ωB97M-V//r2SCAN+rVV10 run on amorphous-phase AlOF, ligand transfer F* + Zn(C2H5)2 → C2H5* + ZnF(C2H5), which hands C2H5 to a top Al atom (originally bonded to 4 F and 2 O), 1.39 nm² surface cell (remark: not checked against measurements; one site of one small amorphous model; the starting site has a lower form) finished: lowest bound-state energy found, referenced to the separated reactants = -1.42 eV